{"compound": "aminated m-HfO2(001) (3.8 μ-NH2 nm⁻², 3.8 μ-OH nm⁻²)", "system": "surface Hf atom (bonded to 5 O, and to O of the adsorbate; 1.4 Å below the adsorbate-free surface's top heavy atom) beside reacted CoCp(CO)2 (turned into C7H7CoNO2 (with NH2 from the slab, on Hf)), adsorbate coverage of 0.95 per nm²", "method": "r²SCAN ΔSCF on r²SCAN+rVV10 geometries", "remark": "its lab check passed, but had no case like this; the surface is metastable, as it has a lower form; other products may be lower; less sure, as electrons probably drifted into a level that the hole pulls down; less sure for a transition metal in a compound", "E_B(Hf 4f7/2) − E_B(substrate Hf 4f7/2) [eV]": -0.05, "final-state term of ΔE_B(Hf 4f7/2) relative to the substrate peak [eV]": 0.10}